crystal, symmetry, case, method, result
Ni5Zr, Cmmm, -0.8% [010] uniaxial strain, HISS, "density of states within about 0.2 eV of the Fermi level 0.292 states/eV per atom; energy relative to the unstrained cell 0.330 meV/atom; uniaxial stress, positive in tension -1.093 GPa"
HgAlSc2, Fm-3m, -, MS2, density of states within about 0.2 eV of the Fermi level 0.748 states/eV per atom; mean Fermi velocity 3.219 10⁵ m/s